Relaxed structures from a DFT study of octafluorocyclobutane adsorbed on hydroxylated β-Ga2O3(010), with 5.8 terminal OH and 5.8 bridging OH per nm²

They can include metastable forms and reference structures, such as a clean host or a free molecule. Learned potentials proposed many of the starting structures, and made any amorphous part.

A slab (C4F8Ga48H32O88), relaxed in r2SCAN+rVV10 with the first 64 atoms held:
180
Lattice="11.595 0 0 -2.9132 11.8541 0 0 0 33" pbc="T T F"
H 0.086 2.013 5
H 5.877 2.017 5.003
H 3.481 5.823 5.08
H 9.279 5.826 5.08
H 0.776 6.104 5.14
H 6.575 6.106 5.142
H 3.143 9.469 5.338
H 8.938 9.467 5.337
O 2.661 6.245 5.365
O 8.458 6.245 5.366
O -0.102 5.953 5.536
O 5.697 5.956 5.538
O 2.764 10.25 5.752
O 8.56 10.249 5.751
O -0.211 1.915 5.909
O 5.583 1.913 5.912
H -0.789 7.461 6.334
H 5.008 7.463 6.335
H 4.661 0.448 6.402
H 10.461 0.448 6.402
H -1.98 11.414 6.382
H 3.818 11.414 6.382
H 4.384 3.201 6.571
H 10.173 3.206 6.567
Ga 0.117 4.928 7.009
Ga 5.914 4.929 7.009
Ga 2.827 6.977 6.999
Ga 8.624 6.977 7
O 1.466 0.061 7.066
O 7.263 0.061 7.067
O -1.32 7.886 7.054
O 4.476 7.888 7.054
O 1.3 11.826 7.138
O 7.098 11.827 7.137
O 1.547 3.789 7.156
O 7.344 3.789 7.156
O 4.306 3.982 7.152
O 10.102 3.982 7.155
O 1.374 8.075 7.207
O 7.172 8.075 7.207
Ga 1.709 9.922 7.244
Ga 7.506 9.922 7.244
Ga 1.116 1.959 7.26
Ga 6.912 1.959 7.261
Ga 2.921 4.041 8.534
Ga 8.717 4.042 8.535
Ga 4.236 1.048 8.644
Ga 10.034 1.049 8.644
O 2.686 2.036 8.598
O 8.483 2.036 8.598
O 0.06 5.902 8.586
O 5.857 5.903 8.587
O 2.857 5.961 8.554
O 8.654 5.961 8.554
Ga -0.029 7.827 8.558
Ga 5.768 7.827 8.558
O 0.17 9.835 8.603
O 5.967 9.835 8.604
Ga -1.381 10.825 8.586
Ga 4.416 10.825 8.587
O 2.834 9.941 8.747
O 8.632 9.941 8.747
O 0.025 1.931 8.768
O 5.823 1.93 8.769
O 4.15 3.979 10.048
O 9.948 3.977 10.047
O -1.294 7.88 10.039
O 4.504 7.88 10.04
O 1.542 3.847 10.133
O 7.339 3.846 10.133
Ga -0.036 4.837 10.067
Ga 5.762 4.838 10.068
Ga 2.897 7.002 10.073
Ga 8.695 7.002 10.073
O 1.33 8.014 10.139
O 7.128 8.014 10.14
O 4.275 0.049 10.189
O 10.074 0.048 10.188
Ga 1.329 1.868 10.22
Ga 7.127 1.867 10.221
Ga 1.549 9.993 10.213
Ga 7.347 9.993 10.214
O -1.402 11.814 10.158
O 4.396 11.813 10.158
Ga 2.984 4.043 11.562
Ga 8.782 4.039 11.561
O 0.048 5.902 11.566
O 5.846 5.902 11.569
O 2.814 5.96 11.593
O 8.611 5.957 11.59
Ga -0.127 7.819 11.564
Ga 5.67 7.819 11.565
O 0.09 9.801 11.646
O 5.888 9.799 11.649
Ga 4.353 1.066 11.734
Ga 10.152 1.063 11.733
O 0.172 1.925 11.743
O 5.97 1.922 11.744
O 2.775 2.061 11.659
O 8.574 2.058 11.659
O 2.707 9.942 11.746
O 8.504 9.941 11.749
Ga -1.478 10.814 11.715
Ga 4.32 10.813 11.715
O 4.291 4.005 13.002
O 10.09 4.006 13
O -1.416 7.843 13.017
O 4.385 7.843 13.021
Ga 0.082 4.893 13.085
Ga 5.879 4.889 13.086
Ga 2.798 6.961 13.136
Ga 8.597 6.952 13.135
O 1.637 3.911 13.173
O 7.435 3.907 13.168
O 1.242 7.944 13.161
O 7.045 7.942 13.165
Ga 1.439 9.961 13.23
Ga 7.241 9.957 13.235
O 4.262 0.035 13.254
O 10.063 0.032 13.255
Ga 1.409 1.897 13.26
Ga 7.206 1.895 13.26
O -1.44 11.83 13.264
O 4.363 11.828 13.266
Ga 3.211 3.992 14.517
Ga 9.009 3.993 14.515
Ga 5.506 7.844 14.528
Ga -0.297 7.851 14.527
O 0.019 1.968 14.645
O 5.815 1.967 14.644
O 2.781 2.164 14.636
O 8.578 2.166 14.639
O 5.904 5.944 14.61
O 0.1 5.952 14.607
O 0.032 9.698 14.574
O 5.838 9.693 14.582
O 2.86 5.889 14.673
O 8.651 5.883 14.675
O 2.74 9.89 14.728
Ga 4.207 1.02 14.825
Ga 10.005 1.024 14.82
O 8.535 9.891 14.752
Ga -1.408 10.805 14.811
Ga 4.39 10.796 14.808
H -0.037 2.746 15.23
H 5.766 2.739 15.236
H -0.353 5.453 15.33
H 5.448 5.459 15.338
H 3.393 6.393 15.352
H 9.194 6.393 15.35
H 2.208 10.287 15.458
H 7.999 10.321 15.464
O 4.524 4.048 15.879
O 10.335 4.05 15.869
O -1.382 7.526 16.011
O 4.461 7.527 16.031
H -1.861 8.302 16.32
O 1.521 11.84 16.288
O 7.312 11.843 16.283
H 4.111 8.326 16.434
O -1.24 11.543 16.441
O 4.549 11.514 16.448
F 1.471 7.921 16.508
H 0.851 0.101 16.731
H 6.633 0.059 16.741
H 0.646 11.685 16.689
H 6.437 11.684 16.681
H 4.214 4.038 16.788
H 10.037 4.047 16.782
F 1.195 5.946 17.437
C 1.319 7.258 17.663
F -0.183 9.042 18.31
F 3.086 8.707 18.441
C 0.219 7.811 18.642
C 2.419 7.58 18.735
F -0.822 7.015 18.866
F 3.271 6.595 19.01
C 1.291 7.835 19.795
F 1.383 8.969 20.484
F 1.149 6.795 20.628

A slab (C4F8Ga48H32O88), relaxed in r2SCAN+rVV10 with the first 64 atoms held:
180
Lattice="11.595 0 0 -2.9132 11.8541 0 0 0 33" pbc="T T F"
H 0.086 2.013 5
H 5.877 2.017 5.003
H 3.481 5.823 5.08
H 9.279 5.826 5.08
H 0.776 6.104 5.14
H 6.575 6.106 5.142
H 3.143 9.469 5.338
H 8.938 9.467 5.337
O 2.661 6.245 5.365
O 8.458 6.245 5.366
O -0.102 5.953 5.536
O 5.697 5.956 5.538
O 2.764 10.25 5.752
O 8.56 10.249 5.751
O -0.211 1.915 5.909
O 5.583 1.913 5.912
H -0.789 7.461 6.334
H 5.008 7.463 6.335
H 4.661 0.448 6.402
H 10.461 0.448 6.402
H -1.98 11.414 6.382
H 3.818 11.414 6.382
H 4.384 3.201 6.571
H 10.173 3.206 6.567
Ga 0.117 4.928 7.009
Ga 5.914 4.929 7.009
Ga 2.827 6.977 6.999
Ga 8.624 6.977 7
O 1.466 0.061 7.066
O 7.263 0.061 7.067
O -1.32 7.886 7.054
O 4.476 7.888 7.054
O 1.3 11.826 7.138
O 7.098 11.827 7.137
O 1.547 3.789 7.156
O 7.344 3.789 7.156
O 4.306 3.982 7.152
O 10.102 3.982 7.155
O 1.374 8.075 7.207
O 7.172 8.075 7.207
Ga 1.709 9.922 7.244
Ga 7.506 9.922 7.244
Ga 1.116 1.959 7.26
Ga 6.912 1.959 7.261
Ga 2.921 4.041 8.534
Ga 8.717 4.042 8.535
Ga 4.236 1.048 8.644
Ga 10.034 1.049 8.644
O 2.686 2.036 8.598
O 8.483 2.036 8.598
O 0.06 5.902 8.586
O 5.857 5.903 8.587
O 2.857 5.961 8.554
O 8.654 5.961 8.554
Ga -0.029 7.827 8.558
Ga 5.768 7.827 8.558
O 0.17 9.835 8.603
O 5.967 9.835 8.604
Ga -1.381 10.825 8.586
Ga 4.416 10.825 8.587
O 2.834 9.941 8.747
O 8.632 9.941 8.747
O 0.025 1.931 8.768
O 5.823 1.93 8.769
O 4.151 3.98 10.047
O -1.291 7.876 10.042
O 4.505 7.885 10.039
O 1.542 3.849 10.13
O 7.34 3.849 10.136
O 9.948 3.982 10.053
Ga -0.035 4.843 10.076
Ga 5.763 4.84 10.071
Ga 2.901 7.005 10.071
Ga 8.694 7.004 10.069
O 1.33 8.01 10.141
O 7.127 8.016 10.138
O 4.276 0.045 10.187
O 10.073 0.05 10.188
Ga 1.329 1.871 10.214
Ga 7.128 1.871 10.221
Ga 1.55 9.989 10.215
Ga 7.344 9.993 10.21
O -1.402 11.815 10.154
O 4.394 11.815 10.157
Ga 2.984 4.048 11.56
Ga 8.785 4.044 11.573
O 0.048 5.892 11.59
O 5.844 5.906 11.571
O 2.818 5.965 11.589
O 8.611 5.962 11.586
Ga -0.125 7.809 11.568
Ga 5.669 7.824 11.566
O 0.095 9.791 11.648
O 5.885 9.811 11.646
Ga 4.359 1.061 11.73
Ga 10.148 1.064 11.731
O 0.168 1.931 11.741
O 5.973 1.922 11.746
O 2.779 2.056 11.651
O 8.574 2.063 11.656
O 8.501 9.942 11.743
Ga -1.475 10.8 11.701
Ga 4.314 10.817 11.714
O 2.705 9.939 11.751
O 4.293 4.005 12.999
O 10.08 4.001 13.025
O -1.415 7.857 13.016
O 4.374 7.857 13.017
Ga 0.08 4.869 13.112
Ga 5.877 4.896 13.09
Ga 2.798 6.956 13.137
Ga 8.588 6.981 13.115
O 7.029 7.96 13.146
Ga 1.429 1.888 13.222
O 1.652 3.912 13.152
O 7.43 3.911 13.182
O 1.241 7.94 13.18
Ga 1.441 9.955 13.24
Ga 7.233 9.97 13.227
O -1.418 11.818 13.242
O 4.268 0.029 13.251
O 10.076 0.048 13.263
Ga 7.218 1.899 13.263
O 4.365 11.831 13.264
Ga 3.202 3.995 14.513
Ga 8.994 4.015 14.544
Ga -0.306 7.839 14.533
Ga 5.489 7.859 14.527
O 0.063 2.02 14.647
O 2.78 2.158 14.625
O 8.604 2.167 14.619
O 0.076 5.929 14.634
O 8.618 5.93 14.648
O 5.889 5.965 14.606
O 0.035 9.693 14.598
O 5.839 9.702 14.587
O 5.832 1.955 14.657
O 2.852 5.888 14.675
O 8.537 9.882 14.738
Ga 4.215 1.024 14.811
Ga 10.043 1.063 14.825
O 2.74 9.909 14.752
Ga -1.412 10.803 14.792
Ga 4.397 10.813 14.813
H 5.728 2.767 15.194
H -0.425 5.453 15.343
H 5.445 5.478 15.339
H 9.153 6.437 15.325
H 3.384 6.398 15.356
H 7.996 10.312 15.443
H 0.56 2.011 15.477
H 2.204 10.32 15.472
O 4.553 4.038 15.839
O 10.107 4.167 16.037
O -1.375 7.529 16.024
O 4.427 7.529 16.017
O 4.398 0.001 16.287
O 10.27 0.001 16.273
H -1.794 8.317 16.382
H 4.029 8.309 16.414
O 4.596 11.545 16.443
O -1.337 11.683 16.367
F 1.426 3.886 16.581
H 6.721 0.171 16.724
H 4.277 3.878 16.745
H 0.613 11.718 16.693
H 6.48 11.714 16.677
H -2.227 11.786 16.736
H 9.657 4.607 16.766
F 0.609 5.58 17.718
C 1.048 4.328 17.794
F -0.053 2.174 17.967
F 3.162 3.353 18.485
C 0.083 3.357 18.569
F 10.487 3.867 18.885
C 2.139 4.122 18.907
F 2.608 5.235 19.46
C 1.104 3.313 19.767
F 1.498 2.096 20.134
F 0.678 4.005 20.829

A slab (C4F8Ga48H32O88), relaxed in r2SCAN+rVV10 with the first 64 atoms held:
180
Lattice="11.595 0 0 -2.9132 11.8541 0 0 0 33" pbc="T T F"
H 0.086 2.013 5
H 5.877 2.017 5.003
H 3.481 5.823 5.08
H 9.279 5.826 5.08
H 0.776 6.104 5.14
H 6.575 6.106 5.142
H 3.143 9.469 5.338
H 8.938 9.467 5.337
O 2.661 6.245 5.365
O 8.458 6.245 5.366
O -0.102 5.953 5.536
O 5.697 5.956 5.538
O 2.764 10.25 5.752
O 8.56 10.249 5.751
O -0.211 1.915 5.909
O 5.583 1.913 5.912
H -0.789 7.461 6.334
H 5.008 7.463 6.335
H 4.661 0.448 6.402
H 10.461 0.448 6.402
H -1.98 11.414 6.382
H 3.818 11.414 6.382
H 4.384 3.201 6.571
H 10.173 3.206 6.567
Ga 0.117 4.928 7.009
Ga 5.914 4.929 7.009
Ga 2.827 6.977 6.999
Ga 8.624 6.977 7
O 1.466 0.061 7.066
O 7.263 0.061 7.067
O -1.32 7.886 7.054
O 4.476 7.888 7.054
O 1.3 11.826 7.138
O 7.098 11.827 7.137
O 1.547 3.789 7.156
O 7.344 3.789 7.156
O 4.306 3.982 7.152
O 10.102 3.982 7.155
O 1.374 8.075 7.207
O 7.172 8.075 7.207
Ga 1.709 9.922 7.244
Ga 7.506 9.922 7.244
Ga 1.116 1.959 7.26
Ga 6.912 1.959 7.261
Ga 2.921 4.041 8.534
Ga 8.717 4.042 8.535
Ga 4.236 1.048 8.644
Ga 10.034 1.049 8.644
O 2.686 2.036 8.598
O 8.483 2.036 8.598
O 0.06 5.902 8.586
O 5.857 5.903 8.587
O 2.857 5.961 8.554
O 8.654 5.961 8.554
Ga -0.029 7.827 8.558
Ga 5.768 7.827 8.558
O 0.17 9.835 8.603
O 5.967 9.835 8.604
Ga -1.381 10.825 8.586
Ga 4.416 10.825 8.587
O 2.834 9.941 8.747
O 8.632 9.941 8.747
O 0.025 1.931 8.768
O 5.823 1.93 8.769
O 4.15 3.979 10.048
O 9.948 3.977 10.047
O -1.294 7.88 10.039
O 4.504 7.88 10.04
O 1.542 3.847 10.133
O 7.339 3.846 10.133
Ga -0.035 4.837 10.067
Ga 5.763 4.838 10.068
Ga 2.897 7.002 10.073
Ga 8.695 7.002 10.073
O 1.33 8.014 10.139
O 7.128 8.014 10.14
O 4.275 0.049 10.189
O 10.074 0.048 10.188
Ga 1.329 1.868 10.22
Ga 7.127 1.867 10.221
Ga 1.55 9.993 10.213
Ga 7.347 9.993 10.214
O -1.402 11.814 10.158
O 4.396 11.813 10.158
Ga 2.984 4.043 11.562
Ga 8.782 4.039 11.561
O 0.049 5.902 11.566
O 5.847 5.902 11.569
O 2.815 5.96 11.593
O 8.612 5.957 11.59
Ga -0.127 7.819 11.564
Ga 5.671 7.819 11.564
O 0.09 9.801 11.646
O 5.889 9.799 11.649
Ga 4.353 1.066 11.734
Ga 10.152 1.063 11.733
O 0.172 1.925 11.743
O 5.971 1.922 11.744
O 2.775 2.061 11.659
O 8.575 2.058 11.659
O 2.707 9.942 11.746
O 8.504 9.941 11.749
Ga -1.478 10.814 11.715
Ga 4.32 10.813 11.715
O 4.292 4.005 13.002
O 10.091 4.006 13
O -1.416 7.843 13.017
O 4.386 7.843 13.021
Ga 0.082 4.893 13.085
Ga 5.88 4.889 13.086
Ga 2.799 6.961 13.136
Ga 8.598 6.951 13.136
O 1.638 3.911 13.172
O 7.436 3.907 13.168
O 1.243 7.944 13.161
O 7.045 7.942 13.165
Ga 1.44 9.961 13.23
Ga 7.242 9.957 13.235
O 4.262 0.035 13.254
O 10.064 0.032 13.255
Ga 1.41 1.897 13.26
Ga 7.207 1.896 13.26
O -1.44 11.83 13.264
O 4.364 11.828 13.266
Ga 3.211 3.992 14.517
Ga 9.01 3.993 14.515
Ga 5.507 7.844 14.528
Ga -0.296 7.85 14.527
O 0.02 1.968 14.645
O 5.816 1.966 14.644
O 2.782 2.164 14.636
O 8.578 2.166 14.639
O 5.904 5.944 14.61
O 0.102 5.951 14.607
O 0.032 9.698 14.575
O 5.839 9.693 14.582
O 2.861 5.889 14.672
O 8.652 5.883 14.675
O 2.74 9.89 14.728
Ga 4.208 1.02 14.825
Ga 10.006 1.024 14.82
O 8.536 9.891 14.752
Ga -1.408 10.805 14.811
Ga 4.391 10.796 14.808
H -0.036 2.745 15.23
H 5.766 2.739 15.236
H -0.351 5.453 15.33
H 5.448 5.459 15.338
H 3.394 6.393 15.352
H 9.195 6.393 15.351
H 2.208 10.287 15.458
H 8 10.321 15.464
O 4.524 4.048 15.879
O 10.336 4.049 15.869
O -1.38 7.525 16.012
O 4.462 7.528 16.03
H -1.859 8.3 16.322
O 1.521 11.84 16.288
O 7.313 11.843 16.283
H 4.111 8.328 16.432
O -1.24 11.544 16.44
O 4.55 11.514 16.448
F 1.473 7.917 16.507
H 0.85 0.101 16.73
H 6.634 0.059 16.741
H 0.646 11.686 16.689
H 6.438 11.685 16.681
H 4.214 4.04 16.788
H 10.038 4.047 16.782
F 1.214 5.942 17.439
C 1.329 7.255 17.664
F -0.18 9.03 18.314
F 3.088 8.717 18.435
C 0.229 7.802 18.645
C 2.431 7.585 18.733
F -0.808 7 18.87
F 3.29 6.607 19.006
C 1.303 7.832 19.795
F 1.39 8.966 20.485
F 1.171 6.79 20.628

A slab (C4F8Ga48H32O88), relaxed in r2SCAN+rVV10 with the first 64 atoms held:
180
Lattice="11.595 0 0 -2.9132 11.8541 0 0 0 33" pbc="T T F"
H 0.086 2.013 5
H 5.877 2.017 5.003
H 3.481 5.823 5.08
H 9.279 5.826 5.08
H 0.776 6.104 5.14
H 6.575 6.106 5.142
H 3.143 9.469 5.338
H 8.938 9.467 5.337
O 2.661 6.245 5.365
O 8.458 6.245 5.366
O -0.102 5.953 5.536
O 5.697 5.956 5.538
O 2.764 10.25 5.752
O 8.56 10.249 5.751
O -0.211 1.915 5.909
O 5.583 1.913 5.912
H -0.789 7.461 6.334
H 5.008 7.463 6.335
H 4.661 0.448 6.402
H 10.461 0.448 6.402
H -1.98 11.414 6.382
H 3.818 11.414 6.382
H 4.384 3.201 6.571
H 10.173 3.206 6.567
Ga 0.117 4.928 7.009
Ga 5.914 4.929 7.009
Ga 2.827 6.977 6.999
Ga 8.624 6.977 7
O 1.466 0.061 7.066
O 7.263 0.061 7.067
O -1.32 7.886 7.054
O 4.476 7.888 7.054
O 1.3 11.826 7.138
O 7.098 11.827 7.137
O 1.547 3.789 7.156
O 7.344 3.789 7.156
O 4.306 3.982 7.152
O 10.102 3.982 7.155
O 1.374 8.075 7.207
O 7.172 8.075 7.207
Ga 1.709 9.922 7.244
Ga 7.506 9.922 7.244
Ga 1.116 1.959 7.26
Ga 6.912 1.959 7.261
Ga 2.921 4.041 8.534
Ga 8.717 4.042 8.535
Ga 4.236 1.048 8.644
Ga 10.034 1.049 8.644
O 2.686 2.036 8.598
O 8.483 2.036 8.598
O 0.06 5.902 8.586
O 5.857 5.903 8.587
O 2.857 5.961 8.554
O 8.654 5.961 8.554
Ga -0.029 7.827 8.558
Ga 5.768 7.827 8.558
O 0.17 9.835 8.603
O 5.967 9.835 8.604
Ga -1.381 10.825 8.586
Ga 4.416 10.825 8.587
O 2.834 9.941 8.747
O 8.632 9.941 8.747
O 0.025 1.931 8.768
O 5.823 1.93 8.769
O 4.15 3.979 10.048
O 9.948 3.977 10.047
O -1.294 7.88 10.039
O 4.504 7.88 10.04
O 1.542 3.847 10.133
O 7.339 3.846 10.133
Ga -0.035 4.837 10.067
Ga 5.762 4.838 10.068
Ga 2.897 7.002 10.073
Ga 8.695 7.002 10.073
O 1.33 8.015 10.139
O 7.128 8.014 10.14
O 4.275 0.049 10.189
O 10.074 0.048 10.188
Ga 1.329 1.868 10.22
Ga 7.127 1.867 10.22
Ga 1.55 9.993 10.212
Ga 7.347 9.993 10.214
O -1.402 11.814 10.157
O 4.396 11.813 10.158
Ga 2.984 4.043 11.562
Ga 8.782 4.04 11.561
O 0.049 5.902 11.566
O 5.846 5.902 11.569
O 2.814 5.96 11.592
O 8.612 5.957 11.59
Ga -0.127 7.819 11.563
Ga 5.671 7.819 11.564
O 0.09 9.801 11.646
O 5.888 9.799 11.649
Ga 4.353 1.066 11.733
Ga 10.152 1.064 11.733
O 0.172 1.925 11.743
O 5.97 1.922 11.743
O 2.775 2.061 11.659
O 8.574 2.058 11.659
O 2.707 9.942 11.746
O 8.504 9.941 11.749
Ga -1.478 10.814 11.715
Ga 4.32 10.813 11.715
O 4.291 4.005 13.002
O 10.09 4.006 13
O -1.416 7.843 13.017
O 4.385 7.843 13.02
Ga 0.082 4.893 13.084
Ga 5.879 4.889 13.086
Ga 2.798 6.961 13.135
Ga 8.598 6.952 13.135
O 1.638 3.911 13.172
O 7.435 3.908 13.168
O 1.242 7.944 13.161
O 7.045 7.942 13.164
Ga 1.439 9.962 13.23
Ga 7.242 9.958 13.235
O 4.262 0.035 13.254
O 10.063 0.032 13.255
Ga 1.409 1.897 13.26
Ga 7.207 1.896 13.26
O -1.44 11.83 13.264
O 4.364 11.829 13.266
Ga 3.211 3.992 14.517
Ga 9.01 3.993 14.515
Ga 5.506 7.845 14.528
Ga -0.296 7.851 14.526
O 0.019 1.968 14.644
O 5.816 1.967 14.644
O 2.781 2.164 14.636
O 8.578 2.166 14.638
O 5.903 5.945 14.61
O 0.101 5.952 14.606
O 0.033 9.698 14.574
O 5.839 9.693 14.582
O 2.861 5.889 14.672
O 8.652 5.883 14.675
O 2.74 9.89 14.728
Ga 4.207 1.02 14.825
Ga 10.005 1.024 14.82
O 8.535 9.891 14.752
Ga -1.408 10.805 14.811
Ga 4.39 10.796 14.808
H -0.037 2.746 15.23
H 5.766 2.739 15.236
H -0.351 5.454 15.33
H 5.447 5.46 15.338
H 3.393 6.393 15.351
H 9.195 6.393 15.351
H 2.208 10.288 15.458
H 8 10.32 15.463
O 4.523 4.049 15.878
O 10.335 4.049 15.869
O -1.379 7.525 16.012
O 4.461 7.528 16.03
H -1.856 8.301 16.323
O 1.521 11.84 16.288
O 7.313 11.843 16.283
H 4.109 8.329 16.431
O -1.24 11.542 16.441
O 4.549 11.514 16.448
F 1.473 7.916 16.507
H 0.85 0.099 16.731
H 6.634 0.059 16.741
H 0.646 11.686 16.689
H 6.438 11.685 16.681
H 4.213 4.04 16.788
H 10.037 4.046 16.782
F 1.212 5.934 17.424
C 1.329 7.246 17.659
F -0.176 9.017 18.327
F 3.088 8.7 18.444
C 0.231 7.785 18.646
C 2.432 7.565 18.73
F -0.808 6.984 18.864
F 3.292 6.584 18.992
C 1.305 7.8 19.796
F 1.393 8.925 20.5
F 1.172 6.748 20.616
